Computed values

## α-cristobalite SiO$_{2}$(101) with a single-silanol surface concentration of 4.9 × 10¹⁴ cm⁻², reaction O-GaEt(OH)* + H2O → O-Ga(OH)2* + C2H6 (co-reactant's ligand exchange; following O-H* + GaEt3 → O-GaEt2* + C2H6 and then O-GaEt2* + H2O → O-GaEt(OH)* + C2H6; the grafted Ga is bonded to one O and one OH of the surface), 1.63 nm² supercell
transition-state theory on HSE06-D3(BJ)//r2SCAN+rVV10 results
remark: r2SCAN+rVV10 missed its lab check on barriers; a higher saddle may lie on the way
log10 of the pseudo-first-order rate constant (s⁻¹) for reaction of a free site with the gas at 1 Torr and 200 °C: -7.5
log10 of the pseudo-first-order rate constant (s⁻¹) for reaction of a free site with the gas at 1 Torr and 300 °C: -5.8
log10 of the pseudo-first-order rate constant (s⁻¹) for reaction of a free site with the gas at 1 Torr and 400 °C: -4.5
log10 k for the surface reaction of the adsorbed reactant (k in s⁻¹, 100 °C): -11.2
log10 k for the surface reaction of the adsorbed reactant (k in s⁻¹, 200 °C): -5.9
log10 k for the surface reaction of the adsorbed reactant (k in s⁻¹, 300 °C): -2.5

## amorphous AlOF, ligand transfer F* + SiHCl(CH3)2 → H* + SiFCl(CH3)2, which hands H to a top Al atom (originally bonded to 4 F and 2 O), 1.39 nm² cell
transition-state theory on RPBE//r2SCAN+rVV10 results
remark: r2SCAN+rVV10 missed its lab check on barriers; a lower path may exist; one site of one small amorphous model; the barrier may be largely the molecule's release from another site; the starting site has a lower form
log10 of the rate of passing over the activation barrier in s⁻¹ per available site, gas reactant at 1 Torr, 150 °C: -24.1
log10 of the rate of passing over the activation barrier in s⁻¹ per available site, gas reactant at 1 Torr, 250 °C: -19.6
log10 of the rate of passing over the activation barrier in s⁻¹ per available site, gas reactant at 1 Torr, 350 °C: -16.5

## I-terminated Si(100)-(2×1) (one I per dimer atom), etch step (*Si)2(*SiI)SiI + HF(g) → (*Si)2(*SiI)SiF + HI(g) (HF replacing I), 1.18 nm² surface cell
transition-state theory on HSE06-D3(BJ)//r2SCAN+rVV10 with a ωB97M-V cluster correction results
remark: r2SCAN+rVV10 missed its lab check on barriers; includes the strain of a crowded layer
log₁₀[r(1 Torr, 25 °C)/s⁻¹] for reaction from the gas phase (r per free site): -16.2
log₁₀[r(1 Torr, 250 °C)/s⁻¹] for reaction from the gas phase (r per free site): -8.0
log₁₀[r(1 Torr, 600 °C)/s⁻¹] for reaction from the gas phase (r per free site): -3.6
log₁₀ of the surface reaction rate constant k (s⁻¹) from the adsorbed state at 25 °C: -10.4
log₁₀ of the surface reaction rate constant k (s⁻¹) from the adsorbed state at 250 °C: -1.1

## amorphous Si2N2O with 1.7 NH2, 3.4 OH and 3.4 NH per nm², reaction NH2* + H2O → OH* + NH3 (surface group's replacement), 1.18 nm² supercell
transition-state theory on HSE06-D3(BJ)//r2SCAN+rVV10 results
remark: not checked against measurements; its edge-sharing tetrahedra may be unusually reactive; one patch of a glass that a learned potential made
log10 of the pseudo-first-order rate constant (s⁻¹) for reaction of a free site with the gas at 1 Torr and 100 °C: -4.6
log10 of the pseudo-first-order rate constant (s⁻¹) for reaction of a free site with the gas at 1 Torr and 200 °C: -3.3
log10 of the pseudo-first-order rate constant (s⁻¹) for reaction of a free site with the gas at 1 Torr and 300 °C: -2.5
log10 of the pseudo-first-order rate constant (s⁻¹) for reaction of a free site with the gas at 1 Torr and 400 °C: -1.9
log10 k for the surface reaction of the adsorbed reactant (k in s⁻¹, 100 °C): -3.9
log10 k for the surface reaction of the adsorbed reactant (k in s⁻¹, 200 °C): -0.4